DFT results

Ca2Si5N8 (P21) | HSE06 | net magnetization 0.0 Bohr magnetons per atom
Sm2Te3 (Pnma) | r2SCAN (remark: 4f moments left out) | net magnetization 0.0 Bohr magnetons per atom
CaCu3AlSi (P2/m) | r2SCAN | net magnetization 0.0 Bohr magnetons per atom
Zr7Sn16TcO47F (Cm) | r2SCAN (remark: the magnetic order is undecided) | net magnetization 0.1 Bohr magnetons per atom
Zr5C3N2 (R-3m) | r2SCAN | net magnetization 0.0 Bohr magnetons per atom
Na2HgIn (F-43m) | r2SCAN+rVV10 | net magnetization 0.0 Bohr magnetons per atom
HoGa2 (P6/mmm) | HSE06 (remark: 4f moments left out) | net magnetization 0.0 Bohr magnetons per atom
CrC (Fm-3m) | r2SCAN | net magnetization 0.9 Bohr magnetons per atom
TaRePtZn (F-43m) | r2SCAN | net magnetization 0.0 Bohr magnetons per atom
PdAuSi (P-62m) | r2SCAN+rVV10 | net magnetization 0.0 Bohr magnetons per atom
MnCoPdSn (F-43m) | r2SCAN | net magnetization 1.5 Bohr magnetons per atom
CaC2S2O6F6 (R-3) | r2SCAN+rVV10 | net magnetization 0.0 Bohr magnetons per atom
Pd13Tl2 (Fmmm) | r2SCAN (remark: the magnetic order is undecided) | net magnetization 0.1 Bohr magnetons per atom
Cu5Be10Co3Ga2O10 (P3m1) | r2SCAN (remark: the magnetic order is undecided) | net magnetization 0.2 Bohr magnetons per atom
Ta3CN2 (P-62m) | r2SCAN | net magnetization 0.0 Bohr magnetons per atom
Ba2P (P63/mmc) | r2SCAN+rVV10 | net magnetization 0.0 Bohr magnetons per atom
IrPdAs4 (P21/c) | r2SCAN+rVV10 | net magnetization 0.0 Bohr magnetons per atom
YScZr4V6N6 (Pmm2) | r2SCAN | net magnetization 0.0 Bohr magnetons per atom
Zr4Fe3RuGe4 (P-42m) | r2SCAN | net magnetization 0.7 Bohr magnetons per atom
cubic antiperovskite Ca3SiO | r2SCAN | net magnetization 0.0 Bohr magnetons per atom
LaAg2VO5 (I4/mcm) | PBEsol | net magnetization 0.0 Bohr magnetons per atom
BaCo3O6 (Cmcm) | r2SCAN+rVV10 (remark: the magnetic order is undecided) | net magnetization 0.0 Bohr magnetons per atom
CrO2 (Pa-3) | r2SCAN | net magnetization 0.7 Bohr magnetons per atom [expt.: CrO2 (P42/mnm): saturation moment per atom = 0.677 μB (extrapolated to 0 K)]
ordered In0.9375Ga0.0625N (P3m1) | r2SCAN+rVV10 | net magnetization 0.0 Bohr magnetons per atom
NdZnSbO (P4/nmm) | HSE06 (remark: 4f moments left out) | net magnetization 0.0 Bohr magnetons per atom
HfTi4N4 (I4/m) | r2SCAN | net magnetization 0.0 Bohr magnetons per atom
ZrNiGe (Pnma) | r2SCAN+rVV10 | net magnetization 0.0 Bohr magnetons per atom
α-Ta2C | r2SCAN | net magnetization 0.0 Bohr magnetons per atom
Sr4Pb4FeGa3V4O24 (P-43m) | HSE06 | net magnetization 0.0 Bohr magnetons per atom
V2Ge2N (P63/mmc) | r2SCAN | net magnetization 0.0 Bohr magnetons per atom
Bi2Sb (R-3m) | rev-vdW-DF2 | net magnetization 0.0 Bohr magnetons per atom
SrGa2P2 (R-3m) | r2SCAN+rVV10 | net magnetization 0.0 Bohr magnetons per atom